1. V_O–2H complex near the interface of a-Al2O3 on a-SiO2, 2.6 Å deep in a-Al2O3, measured from interface 1: HSE06 (remark: one site in one model; a nearby site is lower; a lower state of another sort isn't counted; a lower structure may be missing; the passivant doesn't stay bonded at the defect; includes a wider rearrangement of the stack; not checked against measurements) E_B (bound if positive) relative to 2 separate interstitial H atoms at 2.1 Å in a-Al2O3, for E_F = E_midgap(a-Al2O3) 1.85 eV